PBEsol gives ordered In0.5Ga0.5Sb (R-3m) a lowest optical phonon frequency at Γ (imaginary shown as negative) of 72.33 cm^-1.

MACE-MPA-0+D3(BJ) (machine-learned potential) predicts that NaNbSe3 (R3c) has a lowest optical phonon frequency at Γ (imaginary shown as negative) of 28.52 cm^-1.

PET-OMat-S+D3(BJ) (machine-learned potential) gives FeB2 (Pnma) (+2% biaxial strain parallel to (010)) a lowest optical phonon frequency at Γ (imaginary shown as negative) of 217.8 cm^-1.

PBE+D3(BJ) predicts that WS2 (P63/mmc) (+4.5% strain along [1-100], no Poisson relaxation) has a lowest optical phonon frequency at Γ (imaginary shown as negative) of 25.93 cm^-1.

PET-OMAD-S (machine-learned potential) predicts that cubic K3Sb (1 GPa) has a lowest optical phonon frequency at Γ (imaginary shown as negative) of 70.49 cm^-1.

PET-OMAD-S (machine-learned potential) predicts that Sn6SSe2Te3 (C2/m) has a lowest optical phonon frequency at Γ (imaginary shown as negative) of 18.57 cm^-1.

PET-MAD-S 1.6 (machine-learned potential) predicts that PbGe5 (P21) has a lowest optical phonon frequency at Γ (imaginary shown as negative) of 37.65 cm^-1.

MACE-MPA-0+D3(BJ) (machine-learned potential) predicts that ordered In0.5Ga0.5P0.5As0.5 (Pmm2) (+1.5% biaxial strain parallel to (001)) has a lowest optical phonon frequency at Γ (imaginary shown as negative) of 70.99 cm^-1.